First-principles data

Q: What does HSE06 give for tetragonal BiEu<sub>2</sub>Rb<sub>2</sub>Sb (P4mm)?
A: The theoretical direct gap E<sub>g</sub>^dir is 1.54 eV.

Q: What does r2SCAN+U give for tetragonal Zr<sub>2</sub>Fe<sub>2</sub>Ca<sub>3</sub>SiO<sub>12</sub> (I4<sub>1</sub>/acd)?
A: The theoretical direct gap E<sub>g</sub>^dir is 3.26 eV.

Q: What does HSE06 give for trigonal NiTlCsBr<sub>6</sub> (P312)?
A: The theoretical direct gap E<sub>g</sub>^dir is 2.66 eV and the theoretical band gap in the presence of spin-orbit coupling is 2.52 eV.

Q: What does r2SCAN+U+rVV10 give for trigonal MoCs<sub>3</sub>Cl<sub>6</sub> (P-31c)?
A: The theoretical direct gap E<sub>g</sub>^dir is 3.93 eV.

Task: estimate the GW (G0W0 from r2SCAN) result for monoclinic NbCoO<sub>4</sub> (C2/m).
Answer: theoretical direct gap E<sub>g</sub>^dir 1.84 eV, Z factor at the valence band edge 0.66, spectral weight of the quasiparticle peak at the CBM 0.67, theoretical band gap in the presence of spin-orbit coupling 1.84 eV and theoretical smallest direct gap including spin–orbit coupling (SOC) 1.84 eV

Task: estimate the GW (G0W0 from r2SCAN) result for cubic Ga<sub>3</sub>InAs<sub>4</sub> (P-43m).
Answer: theoretical direct gap E<sub>g</sub>^dir 1.04 eV, Z factor at the valence band edge 0.76, spectral weight of the quasiparticle peak at the CBM 0.78, theoretical band gap in the presence of spin-orbit coupling 0.93 eV and theoretical smallest direct gap including spin–orbit coupling (SOC) 0.93 eV
Measurements on In0.25Ga0.75As (alloy, F-43m) find a band gap of 1.18 eV (film, strained on GaAs, optical measurement).

Q: What does r2SCAN+rVV10 give for rhombohedral YHIBr (R3m)?
A: The theoretical direct gap E<sub>g</sub>^dir is 3.76 eV and the theoretical band gap in the presence of spin-orbit coupling is 3.27 eV.

Task: estimate the HSE06 result for Au2GeS3 (Cmc21).
Answer: theoretical direct gap E<sub>g</sub>^dir 2.04 eV, theoretical band gap in the presence of spin-orbit coupling 1.54 eV and theoretical smallest direct gap including spin–orbit coupling (SOC) 1.94 eV